We ran r2SCAN on amorphous (HfO2)0.61(Al2O3)0.22(SiO2)0.171 (remark: a learned potential made the glass) and found that its ε(0) is 12.6.
We ran r²SCAN+rVV10 on amorphous (In2O3)0.681(GeO2)0.218(ZnO)0.101 (remark: a learned potential made the glass) and found that its mass density ρm is 6.525 g/cm^3, its Young modulus is 102 GPa, its average cation coordination number is 5.38, its average bond length is 2.110 Å and its energy of formation ΔEf is -1.76 eV atom⁻¹.
When amorphous (Al2O3)0.429(BaO)0.571 is calculated with r²SCAN with HSE06's shift (remark: a learned potential made the glass), the computed optical band gap (Tauc) is 4.96 eV and the real part of the refractive index at 633 nm is 1.726.
We ran r²SCAN with HSE06's shift on amorphous (HfO2)0.93(BaO)0.07 (remark: a learned potential made the glass) and found that its computed optical band gap (Tauc) is 5.48 eV and its real part of the refractive index at 633 nm is 2.064.
We ran r2SCAN on amorphous (TiO2)0.684(Nb2O5)0.316 (remark: a learned potential made the glass) and found that its ε(0) is 27.4.
When amorphous Sn80Si20 oxide is calculated with r²SCAN with HSE06's shift (remark: a learned potential made the glass), the computed optical band gap (Tauc) is 2.68 eV and the real part of the refractive index at 633 nm is 1.950.
When amorphous (Bi2O3)0.41(Al2O3)0.23(HfO2)0.361 is calculated with r²SCAN+rVV10 (remark: a learned potential made the glass), the mass density ρm is 7.572 g/cm^3, the Young modulus is 79.2 GPa, the average cation coordination number is 5.16, the average bond length is 2.127 Å and the energy of formation ΔEf is -2.42 eV atom⁻¹.
We ran r²SCAN with HSE06's shift on amorphous (SiO2)0.901(Al2O3)0.099 (remark: a learned potential made the glass) and found that its computed optical band gap (Tauc) is 7.11 eV and its real part of the refractive index at 633 nm is 1.476.
When amorphous (HfO2)0.851(Al2O3)0.103(La2O3)0.046 is calculated with r²SCAN+rVV10 (remark: a learned potential made the glass), the mass density ρm is 8.363 g/cm^3, the Young modulus is 138 GPa, the average cation coordination number is 6.17, the average bond length is 2.110 Å and the energy of formation ΔEf is -3.65 eV atom⁻¹.
When amorphous Si54C15N31 (at.%, 2.881 g/cm3) is calculated with r²SCAN with HSE06's shift (remark: a learned potential made the glass; this method failed a lab check: refractive index), the real part of the refractive index at 633 nm is 2.690.
We ran r²SCAN with HSE06's shift on amorphous Ga55In40Ge5 oxide (remark: a learned potential made the glass) and found that its real part of the refractive index at 633 nm is 1.989.
When amorphous Si54N46 at 2.725 g/cm³ is calculated with r²SCAN+rVV10 (remark: a learned potential made the glass), the Young modulus is 196 GPa, the average coordination number is 3.51, the average bond length is 1.887 Å, the energy of formation ΔEf is -0.745 eV atom⁻¹ and the P is -3.0 GPa.
When amorphous Si71C29 (at.%, 2.454 g/cm3) is calculated with r2SCAN (remark: a learned potential made the glass), the ε(0) is 18.4.
When amorphous (La2O3)0.77(SiO2)0.23 is calculated with r²SCAN+rVV10 (remark: a learned potential made the glass), the mass density ρm is 5.938 g/cm^3, the Young modulus is 78.2 GPa, the average cation coordination number is 6.28, the average bond length is 2.401 Å and the energy of formation ΔEf is -3.62 eV atom⁻¹.
We ran r²SCAN+rVV10 on amorphous Si24Te45Se8S23 (at.%) (remark: a learned potential made the glass) and found that its mass density ρm is 3.946 g/cm^3, its Young modulus is 15.2 GPa, its average coordination number is 2.50, its average bond length is 2.417 Å and its energy of formation ΔEf is -0.231 eV atom⁻¹.
We ran r2SCAN on amorphous W53Ca32B15 (at.%) (remark: a learned potential made the glass) and found that its mass density ρm is 7.996 g/cm^3, its average coordination number is 11.5, its average bond length is 3.055 Å and its energy of formation ΔEf is 0.394 eV atom⁻¹.